Simulation summary

| formula | system | theory | remark | result |
|---|---|---|---|---|
| Se-doped BP (F-43m, 3.12% of P sites substituted, 1.3×10²¹ cm⁻³) | neutral dopants in a periodic supercell, undoped r2SCAN lattice parameters, without SOC | TASK on r2SCAN geometries | the same calculation in HSE06 missed its lab check | Fermi level above the valence band edge 1.771 eV; optical effective mass of the electrons 0.401 m_e; unscreened plasma energy 2.15 eV |
| substitutionally Al-doped MgZnO2 (Pmc21), Al_Mg on 3.12% of the Mg sites, 6.6×10²⁰ cm⁻³ | non-SOC calculation, ordered alloy host at its undoped r2SCAN lattice constants, periodic neutral impurity array | TASK on r2SCAN geometries | the same calculation in HSE06 missed its lab check | Fermi level above the valence band edge 4.383 eV; rise of the absorption edge 0.610 eV; optical effective mass of the electrons 0.458 m_e; unscreened plasma energy 1.41 eV |
| Zn2SnO4 (P4122) containing 7.7×10²⁰ cm⁻³ substitutional Ge on Zn sites (3.12% site fraction) | periodic neutral impurity centers of point group 2, first coordination shell of 6 O, pristine r2SCAN lattice vectors, non-SOC calculation | LAK on r2SCAN geometries | the same calculation in HSE06 missed its lab check; another form is close in energy, and other methods may prefer it; the Fermi level is uncertain | Fermi level above the valence band edge 3.496 eV; rise of the absorption edge 1.224 eV |
| InN (hexagonal, P63mc) with 6.25% Te occupancy on the N site (2.0×10²¹ cm⁻³) | neutral dopants in a periodic supercell, undoped r2SCAN lattice parameters, without SOC | TASK on r2SCAN geometries | the same calculation in HSE06 missed its lab check | Fermi level above the valence band edge 2.229 eV; rise of the absorption edge 1.917 eV; optical effective mass of the electrons 0.544 m_e; unscreened plasma energy 2.25 eV |
| cubic BN (F-43m) doped with S on 1.56% of the N sites (1.3×10²¹ cm⁻³) | neutral dopants in a periodic supercell, undoped r2SCAN lattice parameters, without SOC | TASK on r2SCAN geometries | the same calculation in HSE06 missed its lab check | Fermi level above the valence band edge 5.754 eV; optical effective mass of the electrons 0.408 m_e; unscreened plasma energy 2.12 eV |
| F-43m AlAs host with tellurium incorporated at 3.12% of the arsenic lattice positions (6.8×10²⁰ cm⁻³) | neutral dopants in a periodic supercell, undoped r2SCAN lattice parameters, without SOC | LAK on r2SCAN geometries | the same calculation in HSE06 missed its lab check | Fermi level above the valence band edge 2.453 eV; optical effective mass of the electrons 0.432 m_e; unscreened plasma energy 1.48 eV |
| Zn2SnO4 (P4122) containing 7.7×10²⁰ cm⁻³ substitutional Ta on Sn sites (6.25% site fraction) | neutral dopants in a periodic supercell, undoped r2SCAN lattice parameters, without SOC | TASK on r2SCAN geometries | the same calculation in HSE06 missed its lab check | Fermi level above the valence band edge 3.808 eV; rise of the absorption edge 0.907 eV; optical effective mass of the electrons 0.426 m_e; unscreened plasma energy 1.58 eV |
| Te-doped BAs (F-43m, 6.25% of As sites substituted, 2.3×10²¹ cm⁻³) | neutral dopants in a periodic supercell, undoped r2SCAN lattice parameters, without SOC | TASK on r2SCAN geometries | the same calculation in HSE06 missed its lab check | Fermi level above the valence band edge 1.951 eV; optical effective mass of the electrons 0.389 m_e; unscreened plasma energy 2.84 eV |
| β-Ga2O3 (space group C2/m) doped with 6.3×10²⁰ cm⁻³ Nb substituting for 1.67% of the Ga | ordered array of neutral impurities, 6 nearest-neighbor O, pure host's r2SCAN lattice, local symmetry Cs, spin-orbit coupling neglected | LAK on r2SCAN geometries | the same calculation in HSE06 missed its lab check; dopant states pin the Fermi level, so the carrier count is an estimate | Fermi level above the valence band edge 3.979 eV; rise of the absorption edge 0.737 eV; optical effective mass of the electrons 0.396 m_e; unscreened plasma energy 1.28 eV |
| Zn2SnO4 (P4122) containing 7.7×10²⁰ cm⁻³ substitutional F on O sites (1.56% site fraction) | q = 0 dopants repeated periodically, site bonded to 3 Zn and 1 Sn, r2SCAN lattice constants of the undoped host, site point group 1, spin-orbit omitted | DFT (r2SCAN) | the same calculation in HSE06 missed its lab check; another form is close in energy, and other methods may prefer it | Fermi level above the valence band edge 2.915 eV; rise of the absorption edge 0.905 eV; optical effective mass of the electrons 0.402 m_e; unscreened plasma energy 1.63 eV |
| MgZnO2 (Pmc21) with Ga on 6.25% of the Mg sites (1.3×10²¹ cm⁻³) | ordered alloy, periodic array of neutral dopants, at the undoped r2SCAN lattice, no spin-orbit coupling | DFT (r2SCAN) | the same calculation in HSE06 missed its lab check | Fermi level above the valence band edge 3.609 eV; rise of the absorption edge 0.964 eV; optical effective mass of the electrons 0.510 m_e; unscreened plasma energy 1.89 eV |
| InN (P63mc) with Si on 6.25% of the In sites (2.0×10²¹ cm⁻³) | periodic array of neutral dopants, at the undoped r2SCAN lattice, no spin-orbit coupling | LAK on r2SCAN geometries | the same calculation in HSE06 missed its lab check | Fermi level above the valence band edge 2.142 eV; rise of the absorption edge 2.054 eV; optical effective mass of the electrons 0.607 m_e; unscreened plasma energy 2.13 eV |
| Si3Ge (P-4m2) with Bi on 1.04% of the Si sites (3.8×10²⁰ cm⁻³) | ordered alloy, periodic array of neutral dopants, site beside 2 Si and 2 Ge, at the undoped r2SCAN lattice, site symmetry mm2, no spin-orbit coupling | HSE06 on r2SCAN geometries | this method missed its lab check; another form is close in energy, and other methods may prefer it; the sampled k-points may miss some valleys | Fermi level above the valence band edge 1.163 eV; optical effective mass of the electrons 0.433 m_e; unscreened plasma energy 1.10 eV |
| Zn2SnO4 (P4122) doped to 1.5×10²¹ cm⁻³ with Ti on the Zn sublattice (6.25% of sites) | periodic neutral impurity centers of point group 2, first coordination shell of 6 O, pristine r2SCAN lattice vectors, non-SOC calculation | HSE06 on r2SCAN geometries | this method missed its lab check; the Fermi level is uncertain | Fermi level above the valence band edge 4.557 eV; rise of the absorption edge 1.330 eV |
| F-43m AlP host with sulfur incorporated at 1.56% of the phosphorus lattice positions (3.8×10²⁰ cm⁻³) | neutral dopants in a periodic supercell, undoped r2SCAN lattice parameters, without SOC | DFT (r2SCAN) | the same calculation in HSE06 missed its lab check | Fermi level above the valence band edge 2.155 eV; optical effective mass of the electrons 0.387 m_e; unscreened plasma energy 1.16 eV |
| ZnO (P63mc) with Y on 1.39% of the Zn sites (5.9×10²⁰ cm⁻³) | periodic array of neutral dopants, at the undoped r2SCAN lattice, no spin-orbit coupling | LAK on r2SCAN geometries | the same calculation in HSE06 missed its lab check | Fermi level above the valence band edge 2.316 eV; rise of the absorption edge 0.941 eV; optical effective mass of the electrons 0.401 m_e; unscreened plasma energy 1.42 eV |
| wurtzite CdS (P63mc) with Cl on 6.25% of the S sites (1.2×10²¹ cm⁻³) | periodic array of neutral dopants, at the undoped r2SCAN+rVV10 lattice, no spin-orbit coupling | HSE06 on r2SCAN geometries | this method missed its lab check | Fermi level above the valence band edge 3.379 eV; rise of the absorption edge 1.422 eV; optical effective mass of the electrons 0.476 m_e; unscreened plasma energy 1.90 eV |
| Br_S-doped wurtzite CdS (P63mc, 1.39% of S sites, 2.8×10²⁰ cm⁻³) | neutral dopants in a periodic supercell, lattice constants fixed at the undoped r2SCAN+rVV10 values, without SOC | LAK on r2SCAN geometries | the same calculation in HSE06 missed its lab check | Fermi level above the valence band edge 2.615 eV; rise of the absorption edge 0.703 eV; optical effective mass of the electrons 0.318 m_e; unscreened plasma energy 1.10 eV |
| Zn2SnO4 (P4122) containing 7.7×10²⁰ cm⁻³ substitutional Hf on Zn sites (3.12% site fraction) | r2SCAN cell dimensions of the dopant-free crystal, periodic neutral dopants on 6-coordinate sites with O ligands, spin-orbit effects excluded | TASK on r2SCAN geometries | the same calculation in HSE06 missed its lab check | Fermi level above the valence band edge 4.086 eV; rise of the absorption edge 1.190 eV; optical effective mass of the electrons 0.494 m_e; unscreened plasma energy 2.08 eV |
| P-4m2 phase of Si3Ge with antimony substituted for 1.56% of its germanium atoms (1.9×10²⁰ dopants per cm³) | non-SOC calculation, ordered alloy host at its undoped r2SCAN lattice constants, periodic neutral impurity array | TASK on r2SCAN geometries | the same calculation in HSE06 missed its lab check; the sampled k-points may miss some valleys | Fermi level above the valence band edge 0.992 eV; optical effective mass of the electrons 0.442 m_e; unscreened plasma energy 0.767 eV |
| Zn2SnO4 (P4122) doped to 1.5×10²¹ cm⁻³ with Hf on the Zn sublattice (6.25% of sites) | periodic neutral impurity centers of point group 2, first coordination shell of 6 O, pristine r2SCAN lattice vectors, non-SOC calculation | LAK on r2SCAN geometries | the same calculation in HSE06 missed its lab check; another form is close in energy, and other methods may prefer it | Fermi level above the valence band edge 4.101 eV; rise of the absorption edge 1.838 eV; optical effective mass of the electrons 0.617 m_e; unscreened plasma energy 2.63 eV |
| heavily silicon-doped InAlP2 (P-4m2) with 12.5% aluminum-site substitution (1.4×10²¹ cm⁻³) | non-SOC calculation, ordered alloy host at its undoped r2SCAN lattice constants, periodic neutral impurity array | LAK on r2SCAN geometries | the same calculation in HSE06 missed its lab check; the Fermi level is uncertain; the sampled k-points may miss some valleys | Fermi level above the valence band edge 2.552 eV |
| wurtzite CdSe (P63mc) with I on 6.25% of the Se sites (1.1×10²¹ cm⁻³) | periodic array of neutral dopants, at the undoped r2SCAN+rVV10 lattice, no spin-orbit coupling | DFT (r2SCAN) | the same calculation in HSE06 missed its lab check | Fermi level above the valence band edge 2.581 eV; rise of the absorption edge 1.519 eV; optical effective mass of the electrons 0.475 m_e; unscreened plasma energy 1.79 eV |
| Te-doped BP (F-43m, 6.25% of P sites substituted, 2.7×10²¹ cm⁻³) | neutral dopants in a periodic supercell, undoped r2SCAN lattice parameters, without SOC | LAK on r2SCAN geometries | the same calculation in HSE06 missed its lab check | Fermi level above the valence band edge 2.123 eV; optical effective mass of the electrons 0.452 m_e; unscreened plasma energy 2.86 eV |